sodium lanthanum telluride NaLaTe2 (P-3m1) / r²SCAN / calculated minimum vertical gap between the valence and conduction bands 2.26 eV
Cd3AsI3 (Pm) / HSE / calculated minimum vertical gap between the valence and conduction bands 1.79 eV
LiTaSiO5 (Cc) / r²SCAN / calculated minimum vertical gap between the valence and conduction bands 4.48 eV
Pb3W2Tc2O13 (Cm) / r²SCAN+U / calculated minimum vertical gap between the valence and conduction bands 0.95 eV
copper indium titanium oxide CuIn2TiO6 (P21/c) / r²SCAN+U / calculated minimum vertical gap between the valence and conduction bands 1.38 eV
sodium yttrium indium selenide NaY2InSe4 (C2/m) / HSE / calculated minimum vertical gap between the valence and conduction bands 1.93 eV
barium copper niobium oxide Ba2CuNbO6 (Fm-3m) / HSE / calculated minimum vertical gap between the valence and conduction bands 2.09 eV
Rb2AuICl3 (Cmmm) / HSE / calculated minimum vertical gap between the valence and conduction bands 0.92 eV
NaHgCl3 (sodium trichloromercurate) (Pnma) / HSE / calculated minimum vertical gap between the valence and conduction bands 4.00 eV
matlockite-type barium fluoroiodide / HSE / calculated minimum vertical gap between the valence and conduction bands 4.99 eV
sodium gold chloride NaAuCl2 (C2/m) / r²SCAN+rVV10 / calculated minimum vertical gap between the valence and conduction bands 3.79 eV
delafossite LaCuO2 (R-3m) / r²SCAN / calculated minimum vertical gap between the valence and conduction bands 2.75 eV
rubidium silver antimonide Rb3Ag3Sb2 (R-3m) / HSE / calculated minimum vertical gap between the valence and conduction bands 1.89 eV / ρ_calc 4.88 g/cm³ / energy relative to the most stable decomposition products -55 meV atom⁻¹
NH4MnCl3 (P-43m) / r²SCAN+rVV10 / calculated minimum vertical gap between the valence and conduction bands 3.77 eV
corrugated-layer lithium iron(III) oxide / r²SCAN / calculated minimum vertical gap between the valence and conduction bands 1.54 eV
LiTl2Br6 (P-1) / r²SCAN / calculated minimum vertical gap between the valence and conduction bands 1.16 eV